Computed values

C vacancy near the interface of SiO2 on 4H-SiC(11-20), site coordinated to 4 Si in the 4H-SiC layer, at a distance of 3.8 Å from interface 2; hybrid DFT (HSE06) (remark: one site in one model; a metastable level; a nearby site is lower; a lower state of another sort isn't counted; this method missed its lab check); +2/+1 trap level above the valence band edge of 4H-SiC 1.45 eV; ε(+2/+1) relative to the conduction band minimum of 4H-SiC, measured downward 1.69 eV; defect level (+2/+1) above EV of a-SiO₂ 3.57 eV; trap depth below the conduction band of amorphous SiO₂, +2/+1 transition 3.90 eV
an O vacancy near the interface of Al2O3 on 4H-SiC(0001), 0.5 Å into the amorphous Al2O3 from interface 2, the C face, (000-1), of 4H-SiC against Al2O3, at a site bonded to 1 Al + 1 C; DFT (r2SCAN) (remark: one site in one model; not converged with the cell's size; the same calculation in HSE06 missed its lab check); 0/-2 trap level above the valence band edge of 4H-SiC 1.02 eV